Computed values

With PBEsol, we obtain for Ni1 Pt1 Ru4 (Pm) (Pm order) a volume of 13.2 Å³ per atom. With PBEsol, we obtain for Ta3Nb4Fe (P4/mmm) (spins ferromagnetic) a volume of 16.6 Å³ per atom.